a free-standing (011) film of 3 cation layers cut from monoclinic (P21/c) HfO2 (bare) was studied in r²SCAN+rVV10 (remark: this method missed its lab check), where its change from the bulk in the spacing between cation layers 1 and 2 (counted from the face with the higher vacuum level) equals -7.6 % and its change from the bulk in the spacing between cation layers 2 and 3 (counted from the face with the higher vacuum level) equals -4.4 %. an M-phase (P21/c) ZrO₂ (-111) film with 5 layers of metal ions and vacuum on both sides (H₂O coverage of 2 per 44 Å² on each side) was studied in r²SCAN+rVV10 (remark: not checked against measurements), where its change from the bulk in the spacing between cation layers 1 and 2 (counted from the surface, mean of both faces) equals 0.2 % and its change from the bulk in the spacing between cation layers 2 and 3 (counted from the surface, mean of both faces) equals 0.4 %. a T-phase (P42/nmc) Hf₀.₅Zr₀.₅O₂ (100) film with 8 layers of metal ions and vacuum on both sides (indexed on a 3.6 × 3.6 × 5.2 Å cell, Hf and Zr in alternate planes, in-plane lattice relaxed, with areas as cut, bare) was studied in r²SCAN+rVV10 (remark: this method missed its lab check; the film left that phase as it relaxed, and what it became depends on the search), where its change from the bulk in the spacing between cation layers 1 and 2 (counted from the surface, mean of both faces) equals -38.8 %, its change from the bulk in the spacing between cation layers 2 and 3 (counted from the surface, mean of both faces) equals 45.4 %, its change from the bulk in the spacing between cation layers 3 and 4 (counted from the surface, mean of both faces) equals -31.8 % and its change from the bulk in the spacing between cation layers 4 and 5 (counted from the surface, mean of both faces) equals 41.6 %.